Calculated properties

Compound	Space group	Case	Theory	Unit cell dimension a [Å]	Cell length c [Å]	Average of the 6 shortest interatomic distances from the doping site [Å]	Volume change per atom [%]
SnPb3S4	P4/mmm	point defect In_Sn, 1 in 4	r2SCAN	4.193	11.85	2.917	-0.494